Computed values

Formula, Symmetry, System, Theory, Remark, Maximum zone-center phonon frequency (no LO-TO splitting) [cm-1]
Y2TaNbO8, C2, +0.75% uniaxial strain along [001], PBEsol, without LO-TO splitting, 799
rock-salt HfN, "Fm3̄m, #225", -, r2SCAN, without LO-TO splitting, 499
FeSe, -, "two-dimensional crystal, +1% biaxial strain in its plane", PET-OMAD-S (machine-learned potential), without LO-TO splitting, 331
AgHgN, P-6m2, -, PBEsol, without LO-TO splitting, 597